We ran RPBE on rock-salt HfC ((001) plane strained biaxially by +1%) and found that its density of states within about 0.2 eV of the Fermi level is 0.139 states/eV per atom, its energy relative to the unstrained cell is 4.030 meV/atom and its mean in-plane stress, positive in tension is 5.103 GPa.

We ran DFT (LDA) on CaZn2NSb in Pmmm (at 4.5 GPa) and found that its density of states within about 0.2 eV of the Fermi level is 0.272 states/eV per atom.

When Heusler YAu2In is calculated with AM05, the density of states within about 0.2 eV of the Fermi level is 0.404 states/eV per atom and the mean Fermi velocity is 8.358 10⁵ m/s.

We ran DFT-r2SCAN on monoclinic Ta2S5 in P2/m and found that its density of states within about 0.2 eV of the Fermi level is 0.493 states/eV per atom and its energy relative to the C2/m structure is 57.99 meV/atom.

When MnFe3 in C2/m is calculated with DFT-PBE (remark: doubtful), the density of states within about 0.2 eV of the Fermi level is 1.365 states/eV per atom, the mean Fermi velocity is 2.483 10⁵ m/s, the spin polarisation near the Fermi level is 10.70 % and the largest spin moment on one atom is 1.872 μB.

When monoclinic Pd3Ga2Sb2 in C2/m is calculated with DFT-PBE, the density of states within about 0.2 eV of the Fermi level is 0.402 states/eV per atom.

We ran DFT-PBE on A15 V3Sn ((001) plane strained biaxially by +1.5%) and found that its density of states within about 0.2 eV of the Fermi level is 1.421 states/eV per atom, its energy relative to the unstrained cell is 3.113 meV/atom and its mean in-plane stress, positive in tension is 2.820 GPa.

When monoclinic Pb3Ge5 in Pm (at the lattice parameters of Sn3Ge5) is calculated with DFT-r2SCAN, the density of states within about 0.2 eV of the Fermi level is 0.380 states/eV per atom.

When trigonal W2ZrS6 in P3m1 ((0001) plane strained biaxially by -1.5%) is calculated with DFT (LDA) (remark: doubtful), the density of states within about 0.2 eV of the Fermi level is 0.129 states/eV per atom.

We ran WC on tetragonal Sr2TiNbO6 in P4/mmm and found that its density of states within about 0.2 eV of the Fermi level is 0.188 states/eV per atom.

We ran DFT-PBE on trigonal NbSiC2 in P3m1 (+0.75% [1-100] uniaxial strain) and found that its density of states within about 0.2 eV of the Fermi level is 0.231 states/eV per atom.

When rhombohedral GaBSb2 in R3m (at the lattice parameters of InBSb2) is calculated with DFT-PBEsol (remark: doubtful), the density of states within about 0.2 eV of the Fermi level is 0.114 states/eV per atom.

We ran LDA+U on tetragonal VTeF2 in P4/mmm (at the lattice parameters of TaTeF2) and found that its density of states within about 0.2 eV of the Fermi level is 0.462 states/eV per atom, its mean Fermi velocity is 3.706 10⁵ m/s, its spin polarisation near the Fermi level is 5.45 % and its largest spin moment on one atom is 1.853 μB.

We ran DFT-PBEsol on trigonal ordered Si1.5Ge0.5C in P3m1 and found that its density of states within about 0.2 eV of the Fermi level is 0.206 states/eV per atom.

When tetragonal CeRuPO in P4/nmm (P = 15 GPa) is calculated with DFT-PBE (remark: doubtful: the average over energy may be far from the value at the Fermi level itself, and can even change the other way), the density of states within about 0.2 eV of the Fermi level is 0.673 states/eV per atom.

We ran rSCAN on PtHgIn in P3m1 (-3.6% biaxial strain in the (0001) plane) and found that its density of states within about 0.2 eV of the Fermi level is 0.388 states/eV per atom.